First-principles data

At the HSE06 level, Cl_C-V_Si in 4H-silicon carbide (4H phase, S = 3/2 center at the Si h site and C k site, net charge +2 e, local symmetry close to Cs) (remark: such values missed their lab check; a state with opposed spins is lower; the ground state is unsure; not corrected for spin contamination; values under 150 MHz may be the supercell's) shows a zero-field splitting D (spin-spin part only) of 1340 MHz and a size of the zero-field splitting E (spin-spin part only) of 8 MHz. At the DD-PBE0 on HSE06 geometries level, O_C-V_C in carbon (Fd-3m) (charge q = 0, electron spin 1, symmetry ≈ C_3v) (remark: such values missed their lab check; not corrected for spin contamination) shows a zero-field splitting D (spin-spin part only) of 3384 MHz and a size of the zero-field splitting E (spin-spin part only) of 0.00 MHz. At the HSE06 level, Ge_Si-N_O in alpha-quartz silicon dioxide (+1 charge state, S = 1, near-C1 symmetry) (remark: such values missed their lab check; not corrected for spin contamination) shows a zero-field splitting D (spin-spin part only) of 51158 MHz and a size of the zero-field splitting E (spin-spin part only) of 293 MHz.